Calculated properties

Within r2SCAN+rVV10//rev-vdW-DF2, CH3C(C)CH3 adsorbed on Al-terminated Al3Ti(110) (remark: the same calculation in rev-vdW-DF2 missed its lab check) is found to have a formation energy (against CH4(g) and H2(g)) of 3.83 eV.